monoclinic K₂Ti₂O₃Se₂ (C2/m, #12)
functional: r2SCAN shifted to the HSE06 gap
refractive index along the a axis at 589 nm: 2.13
refractive index n_b at 589 nm: 2.16
refractive index n for 589 nm light polarised normal to (001): 2.85

beta-gallium monosulfide (P6₃/mmc, #194)
functional: r2SCAN+rVV10
average Bader volume of Ga: 15.5 Å3
average Bader volume of S: 27.6 Å3

triclinic C₆H₁₀N₂₀O₆ (P1̄, #2)
functional: r2SCAN + spin-orbit coupling
r2SCAN band gap with spin-orbit coupling: 1.80 eV

tetragonal Sc₄NiPd₃ (P4/mmm, #123)
functional: DFT (r2SCAN)
ρλ figure of merit along the worst transport axis: 9.15 ×10⁻¹⁶ Ω m²

monoclinic Ti₂Pd₃Au₄ (C2/m, #12)
functional: DFT (r2SCAN)
Bader partial charge averaged over Ti sites: 1.61 e
Bader partial charge averaged over Pd sites: -0.35 e
Bader partial charge averaged over Au sites: -0.54 e

monoclinic K₂SrNpO₄ (P2/m, #10)
functional: r2SCAN+U
mean atomic volume: 17.6 Å3/atom

monoclinic TlV₂Cl₈ (C2/m, #12)
functional: r2SCAN+U+rVV10
principal EFG component V_zz at the Tl site: -8.79 ×10²¹ V/m²
asymmetry parameter η of the Tl EFG tensor: 0.43
principal EFG component V_zz at the V site: 2.52 ×10²¹ V/m²
asymmetry parameter η of the V EFG tensor: 0.06
size of the V NMR quadrupolar coupling C_Q: 3.17 MHz
highest nuclear quadrupole resonance frequency of vanadium: 0.680 MHz

Sm2Ti2O5S2 (I4/mmm)
functional: r2SCAN shifted to the HSE06 gap
long-wavelength refractive index: 2.39
high-frequency dielectric constant ε_∞: 5.69
refractive index at 589 nm: 2.51
Δn(λ → ∞): 0.026
Δn(589 nm): 0.040
direct optical absorption onset E_onset at 1 μm⁻¹: 2.80 eV

PbB4O7 (Pmn21)
functional: r2SCAN + spin-orbit coupling
magnitude of the valence-band spin splitting: 0.00 meV
CB spin splitting: 0.00 meV

Rb2KMg2Cl7 (I4/mmm)
functional: r2SCAN+rVV10
effective mass of electrons in the (001) plane: 0.40 m_e
effective mass of electrons along the crystallographic c axis: 0.52 m_e

orthorhombic CaCu₆In₆ (Immm, #71)
functional: DFT (r2SCAN)
ΔE_f: -0.16 eV atom⁻¹

tetragonal Sc₃TiPd₄ (I4/mmm, #139)
functional: DFT (r2SCAN)
remark: metallic, and in good metals electrons carry most of the heat
B/G: 3.67
P-wave velocity V_P: 4.87 km s⁻¹
transverse acoustic velocity: 2.18 km s⁻¹
mean acoustic wave velocity: 2.46 km s⁻¹
characteristic Debye temperature Θ: 283 K
lower limit of lattice thermal conductivity: 0.77 W/m·K